Computed values

Within HISS, substitutional lanthanum on the hafnium site in HfCo2Si2 (space group I4/mmm, no. 139) (site fraction 1/5) is found to have a mean density of states in a window of roughly ±0.4 eV centred on EF of 0.254 states/eV per atom.

Substitutional germanium on the indium site in inverse perovskite InTi3N (site fraction 1/8) was studied in DFT (r2SCAN), where its calculated highest occupied to lowest unoccupied eigenvalue gap equals 0.000 eV.

A (010) film of Au2Ag6Sb (about 13 Å thick (on the ordered crystal's own axes), with Hg for the outermost Ag) was studied in mBEEF, where its calculated band gap equals 0.00 eV.

Within hybrid DFT (HSE06), V substituting for Al in rhombohedral BiAlO3 (space group R3c) (12.5% V) is found to have a calculated highest occupied to lowest unoccupied eigenvalue gap of 2.857 eV, a total spin moment ms of the cell of 2 Bohr magnetons and a max. atomic spin moment ms of 1.836 Bohr magnetons.

Within hybrid DFT (HSE06), a neutral Ru interstitial in Nb8RuAl3C4 (space group Imm2) (32-atom cell, from the pure elements) (remark: doubtful: it includes the strain energy of another functional's geometry) is found to have a formation energy of 0.28 eV.

RuCoAl2 (space group Cmmm) was studied in PET-OMat-S (machine-learned potential), where its B0 equals 180 GPa.

The (10-10) surface of NiCoAs (space group P-62m, no. 189) (15.6 Å thin film) was studied in SG4, where its mean density of states in a window of roughly ±0.2 eV centred on EF equals 0.871 states/eV per atom.

The (11-20) surface of ScSe (space group P-6m2, no. 187) (5.4 Å thin film) was studied in r2SCAN+rVV10, where its mean density of states in a window of roughly ±0.2 eV centred on EF equals 0.734 states/eV per atom.

Within hybrid DFT (HSE06), the (100) surface of H2InPO5 (space group P-1, no. 2) (10.4 Å thin film) is found to have a surface energy of 0.94 J/m^2.

Within vdW-DF3-opt2, substitutional iridium on the tin site in D019 SnTi3 (space group P63/mmc, no. 194) (site fraction 1/6) is found to have a mean density of states in a window of roughly ±0.4 eV centred on EF of 1.264 states/eV per atom.

Within HSEsol, the (10-10) surface of Pb2GaLiO6 (space group P-31m, no. 162) (14.0 Å thin film) is found to have an IP of 7.44 eV.

Within HSE12, Al5NiPt2Co2 (space group Amm2, no. 38) is found to have a cell volume per atom of 13.0 Å³ per atom.

Substitutional thallium on the indium site in InPd3Mg4 (space group P4/mmm, no. 123) (with 12.5% thallium) was studied in SOGGA11, where its mean density of states in a window of roughly ±0.4 eV centred on EF equals 0.336 states/eV per atom.

Within LAK, Pd5YMgP2 (space group P4/mmm, no. 123) is found to have a cell volume per atom of 16.6 Å³ per atom.

The (001) surface of Ca3Ni4In4 (space group I-43m) (7.7 Å film) was studied in PET-OMat-S (machine-learned potential), where its surface energy equals 1.01 J/m^2.

The (100) surface of ordered Sn0.25Ge0.75 (space group C2, no. 5) (slab thickness 10.4 Å, H-passivated) was studied in DFT-LDA, where its IP equals 4.40 eV.

The (100) surface of Ga2NiRhSr (space group I-4m2, no. 119) (6.2 Å thin film) was studied in vdW-DF3-opt2, where its mean density of states in a window of roughly ±0.2 eV centred on EF equals 0.563 states/eV per atom.

Within hybrid DFT (HSE06), the (001) surface of VCr3 (space group Cmcm) (4.0 Å film) is found to have a calculated band gap of 0.00 eV.

The neutral nitrogen vacancy in Ca3GeN3 (space group R-3, no. 148) (28 atoms per supercell) was studied in hybrid DFT (HSE06), where its largest displacement of a host atom equals 0.315 Å.

Within DFT (r2SCAN), Zr substituting for Y (site 1 of 3) in Y7Rh3 (space group P63mc) (1 in 28) is found to have a substitution energy E_sub of 0.32 eV.

Within HLE16, substitutional fluorine on the oxygen site in MnZrSr2O6 (space group Fm-3m, no. 225) (site fraction 1/24) (remark: not the ground state; doubtful) is found to have a calculated largest eigenvalue gap in the neighborhood of the Fermi level of 0.419 eV.

Within SevenNet-0 (machine-learned potential), trirutile Ta2ZnO6 is found to have a Voigt–Reuss–Hill shear modulus of 74.44 GPa, a polycrystalline Young's modulus (Hill) of 196.5 GPa, an elastic tensor component C11 of 231.3 GPa, an elastic tensor component C12 of 153.8 GPa, an elastic tensor component C13 of 137.9 GPa and an elastic tensor component C33 of 324.8 GPa.

The (100) surface of In2Hf5 (space group C2/m, no. 12) (18.9 Å thin film) was studied in hybrid DFT (HSE06), where its calculated band gap equals 0.00 eV.

Within DFT (r2SCAN), the (110) surface of CsRb4Br5 (space group I4/mmm) (6.9 Å film) is found to have an EA of 1.02 eV.

The (100) surface of GaAgMg2S4 (space group I-42m, no. 121) (14.2 Å thin film) was studied in hybrid DFT (HSE06), where its EA equals 4.47 eV.

The (110) surface of CoPt2Ge4 (space group C2/m) (9.5 Å film) was studied in r2SCAN+rVV10, where its WF equals 4.73 eV.

The (100) surface of Ti2NbVO8 (space group Imm2) (9.8 Å film) was studied in CHGNet 0.3.0 (machine-learned potential), where its surface energy equals 0.64 J/m^2.

Within DFT (r2SCAN), the (10-10) surface of Ti2NbC3 (space group P-3m1, no. 164) (8.0 Å thin film) is found to have a WF of 3.99 eV.

Within hybrid DFT (HSE06), the neutral boron vacancy in PdPt6Ca3B2 (space group C2/m, no. 12) (36 atoms per supercell) is found to have a mean density of states in a window of roughly ±0.4 eV centred on EF of 0.274 states/eV per atom.

Ag2CuY3 (space group P4/mmm, no. 123) was studied in DFT (r2SCAN) (remark: doubtful), where its mean density of states in a window of roughly ±0.4 eV centred on EF equals 0.677 states/eV per atom.

As measured, WSi2 (hexagonal, P6222) has a band gap of 0.4 eV (film, from temperature dependence of resistivity, resistivity versus temperature). Within hybrid DFT (HSE06), substitutional chromium on the tungsten site in hexagonal WSi2 (site fraction 1/9) is found to have a calculated largest eigenvalue gap in the neighborhood of the Fermi level of 0.458 eV and a calculated highest occupied to lowest unoccupied eigenvalue gap of 0.458 eV.

A neutral zirconium-on-ruthenium antisite (site 1 of 3) in GaRu5Zr4 (space group P4/mmm, no. 123) (40-atom supercell, elemental reference states) was studied in MACE-MPA-0 (machine-learned potential), where its formation energy equals 2.52 eV.